Calculated properties

Compound & Symmetry & Case & Method & Result & experimental value \\
\hline
BiPd2Te3 & P-3m1 & - & r2SCAN+DMFT at 600 K with a fixed double counting, paramagnetic & DMFT bandgap E$_{g}$ in the PM phase 0.0 eV; m*/m$_{DFT}$ from DMFT 1.02; Sommerfeld constant per formula unit calculated within DMFT 6.4 mJ/(mol K²); instantaneous local moment from dynamical mean-field theory 0.801 Bohr magnetons; long-time local moment from DMFT 0.05 Bohr magnetons & - \\
orthorhombic ordered Hf$_{0.75}$Ti$_{0.25}$N & Cmmm, no. 65 & double counting: fixed, bands: pbesol, kelvin: 600 & PBEsol+DMFT at 600 K with a fixed double counting & smaller of the magnetic-ion shares of the valence and conduction band edge states in DMFT, taken as 0 when no gap exists or a wide band sets it 0.00 % & - \\
tetragonal PdO & P42/mmc & - & r2SCAN meta-GGA & heat of formation -0.59 eV atom⁻¹ & formation enthalpy = -27.37 kcal/mol \\
hexagonal Pb$_{3}$Dy$_{5}$N(10$\bar{1}$2) slab & P6$_{3}$/mcm, no. 193 & - & r2SCAN+rVV10 & E$_{vac}$ − E$_{F}$ 3.22 eV & - \\